First-principles data

At the rev-vdW-DF2//r2SCAN+rVV10 level, the etch step HCl(g) → Cl (on 1 Hf) + H (on 1 O) (HCl splitting its H-Cl bond, starting over Hf and O) on amorphous HfO2 with an unpassivated surface (1.19 nm² cell) (remark: not checked against measurements; one patch of a glass that a learned potential made) shows a reactant adsorption energy before reaction (negative means binding) of -0.29 eV and a reaction energy from the separated reactants to the product of -1.96 eV.
According to RPBE//r2SCAN+rVV10, the reaction SiH3CH3(g) → SiH2CH3* + H* (dissociative adsorption) at two bonded surface atoms (bare Ge and bare Ge) on otherwise H-passivated Si(110) surface (1.25 nm² cell) (remark: not checked against measurements) has a reactant adsorption energy (negative if bound) of 0.18 eV and a reaction energy relative to the separated reactants of -0.88 eV.
According to ωB97M-V//r2SCAN+rVV10, the ligand transfer O* + NbCl5 → O-NbCl4* + Cl*, which hands Cl to a top Al atom (originally bonded to 3 O) on clean α-Al2O3(0001) (1.37 nm² cell) (remark: not checked against measurements) has a reactant adsorption energy before reaction (negative means binding) of -3.13 eV, a reaction energy from the separated reactants to the product of -3.69 eV and an E_rxn at the lowest-energy site found, separated reactants → product of -4.18 eV.
At the r2SCAN+rVV10 level, the reaction SiH2Cl2(g) → SiHCl2* + H* (dissociative adsorption) at the two atoms of one dimer (bare Si and bare Si) on clean Si0.25Ge0.75(001)-2×1, strained to the lattice of Si (−3.0%) (2.36 nm² cell) (remark: not checked against measurements; one random arrangement of the alloy) shows a reactant adsorption energy (negative if bound) of -0.38 eV and a reaction energy relative to the separated reactants of -2.33 eV.
At the rev-vdW-DF2//r2SCAN+rVV10 level, the reaction AsCl3(g) → AsCl2* + Cl* (dissociative adsorption) at two bonded surface atoms (bare Ge and bare Ge) on otherwise H-passivated Ge(110) surface (1.36 nm² cell) (remark: not checked against measurements) shows a reactant adsorption energy (negative if bound) of -0.48 eV and a reaction energy relative to the separated reactants of -1.74 eV.
According to RPBE//r2SCAN+rVV10, the reaction O-Mg(C5H5)* + NH3 → O-Mg(NH2)* + CpH (co-reactant's ligand exchange; following O-H* + MgCp2 → O-Mg(C5H5)* + CpH; the grafted Mg is bonded to one O and one OH of the surface) on α-cristobalite SiO2(101) surface with a single-silanol density of 4.9 nm⁻² (1.63 nm² cell) (remark: not checked against measurements) has a reactant adsorption energy (negative if bound) of -0.61 eV and a reaction energy from separated reactants to separated products, best site found of 0.74 eV.
According to HSE06-D3(BJ)//r2SCAN+rVV10, the etch step (*N)SiF3 + HF(g) → *NH + SiF4(g) (HF breaking the last Si-N back bond; once the site has reacted with 2 HF) on amorphous Si3N4 with F and NH surface densities of 4.3 and 4.3 nm⁻², respectively (at the Si that starts bonded to F at 1.57, F at 1.58, F at 1.58 and N at 1.67 Å, whose 1.67 Å bond breaks, 1.16 nm² cell) (remark: not checked against measurements; one patch of a glass that a learned potential made; one site of one small amorphous model; the surface is metastable, as it has a lower form) has an E_ads of the reactant (negative if bound) of -0.28 eV.
According to HSE06-D3(BJ)//r2SCAN+rVV10, the reaction Si-H* + HfCl4 → Si-HfCl3* + HCl (ligand exchange on a hydrogen-ended surface) on Si(110) whose outermost Si atoms each hold one H (1.25 nm² cell) (remark: not checked against measurements) has a reactant adsorption energy (negative if bound) of -0.53 eV, a ΔE_rxn from the separated reactants to the separated products of 1.30 eV, a ΔE_rxn from the separated reactants to the adsorbed products, prior to desorption of 1.08 eV and an E_des (product) of 0.22 eV.
At the RPBE//r2SCAN+rVV10 level, the etch step CHF3(g) → CHF2 (on 1 Cu) + F (on 3 Cu) (CHF3 breaking its C-F bond) on adsorbate-free Cu(111) (0.88 nm² cell) (remark: not checked against measurements) shows a reactant adsorption energy before reaction (negative means binding) of 0.15 eV and a reaction energy from the separated reactants to the product of 1.25 eV.
According to rev-vdW-DF2//r2SCAN+rVV10, the reaction OH* + EtSH → SEt* + H2O (surface group's replacement) on hydroxylated m-ZrO2(-111) with 4.5 bridging OH groups per nm² (1.33 nm² cell) (remark: not checked against measurements) has a reactant adsorption energy (negative if bound) of -0.81 eV.
According to RPBE//r2SCAN+rVV10, the etch step *MgF + HF(g) → *MgF-F + H (on 1 O) (HF splitting its H-F bond; once the site has reacted with 1 HF) on bare MgO(100) slab (1.41 nm² cell) (remark: not checked against measurements) has an E_ads of the reactant (negative if bound) of -0.84 eV.
At the r2SCAN+rVV10 level, the reaction EtSH → SEt* + H* (dissociative adsorption) on adsorbate-free Co(0001) (0.84 nm² cell) (remark: not checked against measurements) shows a reactant adsorption energy (negative if bound) of -1.44 eV, a reaction energy relative to the separated reactants of -2.41 eV and an energy of reaction from isolated reactants to product, at the best site identified of -2.49 eV.
At the RPBE//r2SCAN+rVV10 level, the reaction MoO2Cl2 → MoO2Cl* + Cl* (dissociative adsorption) on bare bixbyite In2O3(111) (1.78 nm² cell) (remark: not checked against measurements) shows a reactant adsorption energy (negative if bound) of -0.33 eV, a reaction energy relative to the separated reactants of -1.29 eV and an energy of reaction from isolated reactants to product, at the best site identified of -1.38 eV.
According to RPBE//r2SCAN+rVV10, the ligand transfer O* + COCl2 → O-COCl* + Cl*, which hands Cl to a top Zn atom (originally bonded to 3 O) on bare wurtzite ZnO(10-10) (1.34 nm² cell) (remark: not checked against measurements) has a reactant adsorption energy before reaction (negative means binding) of 0.11 eV and a reaction energy from the separated reactants to the product of -1.97 eV.
At the r2SCAN+rVV10 level, the reaction N2H4(g) → N2H3* + H* (dissociative adsorption; N2H3 goes to the Al atom and H to the N atom) at two bonded surface atoms (bare Al and bare N) on clean (10-10)-oriented AlN surface (1.23 nm² cell) (remark: not checked against measurements) shows a reactant adsorption energy (negative if bound) of -2.71 eV and a reaction energy relative to the separated reactants of -3.71 eV.
At the RPBE//r2SCAN+rVV10 level, the etch step NF3(g) → 2 F (each on 2 Rh) + F (on 3 Rh) + N (on 3 Rh) (NF3 breaking its N-F bond) on adsorbate-free Rh(111) (0.99 nm² cell) (remark: not checked against measurements; its electronic state is in doubt; r2SCAN+rVV10's magnetism here may be an artefact) shows a reactant adsorption energy before reaction (negative means binding) of 0.29 eV and a reaction energy from the separated reactants to the product of -4.84 eV.
According to RPBE//r2SCAN+rVV10, the reaction PH3(g) + CH3* → PH2* + CH4(g) (exchange with a surface group; the molecule's H atom bonds to the surface group's C atom, and the rest of the molecule stays on the surface) at a surface Al atom on otherwise uncovered (110) surface of AlAs (a neighbouring As bears H, 1.36 nm² cell) (remark: not checked against measurements) has a reactant adsorption energy (negative if bound) of -0.48 eV, a ΔE_rxn from the separated reactants to the separated products of -0.57 eV, a ΔE_rxn from the separated reactants to the adsorbed products, prior to desorption of -0.37 eV and an E_des (product) of -0.20 eV.
According to r2SCAN+rVV10, the reaction H(g) + CH3* → CH4(g) (abstraction by a radical) at a surface Si atom on 4H-polytype SiC(0001) otherwise covered by H (a neighbouring Si bears H, 0.98 nm² cell) (remark: not checked against measurements) has a reactant adsorption energy (negative if bound) of -0.03 eV, a ΔE_rxn from the separated reactants to the separated products of -0.93 eV, a ΔE_rxn from the separated reactants to the adsorbed products, prior to desorption of -1.03 eV and an E_des (product) of 0.10 eV.
According to rev-vdW-DF2//r2SCAN+rVV10, the ligand transfer F* + SiCl4 → Cl* + SiFCl3, which hands Cl to a top Ga atom (originally bonded to 3 F and 2 O; already with 1 Cl in place of as many F) on fluorinated (010)-oriented beta-phase Ga2O3, fluorine areal density 11.6×10¹⁴ cm⁻² (1.37 nm² cell) (remark: not checked against measurements; the surface is metastable, as it has a lower form) has a reactant adsorption energy before reaction (negative means binding) of -0.47 eV, a ΔE_rxn (separated reactants → separated products) of -0.53 eV, a ΔE_rxn (separated reactants → adsorbed products, before desorption) of -0.93 eV and a reaction energy of the product desorption step of 0.40 eV.